| Compound | Symmetry | Case | expt. | Functional | Result |
|---|---|---|---|---|---|
| RbAgTe | P4/nmm, no. 129 | - | - | DFT (LDA) | mean atomic volume 30.0 Å^3/atom |
| In2GaAuO6 | P-1 | - | - | r2SCAN0+SOC | calculated electronic band gap 4.28 eV |
| Cu3Au-type Mn<sub>3</sub>Ge | - | [001] axis strained uniaxially by -2.4% | unstrained Mn3Ge (phase not stated): band gap = 0 eV (a metal, no gap) | DFT (r2SCAN) | calculated electronic band gap 0.00 eV |
| PbCd5S6 | R3 | - | - | hybrid DFT (HSE06) | calculated minimum direct energy gap 2.439 eV |